Simulation summary

Formula & Case & Functional & Remark & Mean distance from C to 3 N neighbours (for the defect's C nearest to N, 84-site cell, one k-point) [Å] & Bond length r(C–C) in the defect center (84-site supercell, one k point) [Å] \\
\hline
β-silicon nitride & C–C complex (C_N–C_Si), C1-symmetric defect with net charge +1 & RPBE at r2SCAN's lattice & the structure may be metastable in r2SCAN & 1.523 & 1.689 \\